Calculated properties

Q: What does PBEsol on HSE06 geometries give for Ti on In's site with added H (charge +2; 1.9 Å into the amorphous In3GaZn2O8 from the interface; nearest its centre are O at 1.9 Å, H at 2.0 Å and Ti at 2.0 Å) in a stack of amorphous Al2O3 on amorphous In3GaZn2O8 (remark: atoms' shifts narrowly missed their lab check; one small model of the interface)?
A: The initial-state contribution to the defect-induced Ga 2p binding-energy shift of an atom 4.5 Å from the defect's center is 0.46 eV, the initial-state contribution to the defect-induced O 1s binding-energy shift of an atom 4.6 Å from the defect's center is 0.39 eV, the initial-state contribution to the defect-induced Zn 2p binding-energy shift of an atom 4.7 Å from the defect's center is 0.68 eV, the initial-state contribution to the defect-induced In 3d binding-energy shift of an atom 4.7 Å from the defect's center is 0.72 eV and the initial-state contribution to the defect-induced O 1s binding-energy shift of an atom 4.7 Å from the defect's center is 0.38 eV.

Task: estimate the PBEsol on HSE06 geometries result for an N vacancy (charge -1; 4.2 Å into the GaN from the interface at the Ga face (0001) of GaN; nearest its centre are Ga at 1.8 Å, Ga at 1.8 Å and Ga at 1.8 Å) in a stack of epitaxial Al0.25Ga0.75N constrained to the in-plane lattice of its GaN(0001) substrate (remark: atoms' shifts narrowly missed their lab check; one small model of the interface; the alloy is an ordered stand-in).
Answer: defect-induced Ga 2p core-level binding energy shift (initial-state approximation, mean of 2 atoms at 1.8 Å from the defect centre, lower-valued of 2 groups there) -0.30 eV, defect-induced chemical shift of the gallium 2p binding energy (initial state, one atom, higher-valued of 2 environments at 1.8 Å from the defect centre) -0.26 eV, initial-state contribution to the defect-induced Ga 2p binding-energy shift of an atom 1.9 Å from the defect's center -0.30 eV, defect-induced N 1s BE shift without final-state effects (mean of 3 atoms 3.0 Å from the defect center) -0.20 eV, defect-induced N 1s BE shift without final-state effects (mean of 2 atoms 3.1 Å from the defect center) -0.26 eV and initial-state contribution to the defect-induced Ga 2p binding-energy shift of an atom 3.2 Å from the defect's center -0.38 eV